r2SCAN+rVV10 gives Sn6PSe3S2 (C2/m) a formation energy from the elements of -0.35 eV atom⁻¹. r2SCAN+rVV10 predicts that RbCaBr2F (P4/mmm, #123) has a formation energy from the elements of -2.73 eV atom⁻¹.